{"compound": "thermal (plasma-free) ALD of W on W(110), WOF4 + CO chemistry", "system": "doses: 10 Pa for 2 s then 100 Pa for 10 s, with 5 s purges", "method": "a mean-field microkinetic model on optB88-vdW//rev-vdW-DF2 (worse than guessing on published processes)", "remark": "this model missed its lab check; saturation is unsure, as dense layers rebuild the surface; self-limited growth, with solid C favoured", "net GPC (W, 400 °C) [atoms/nm²]": 0.39}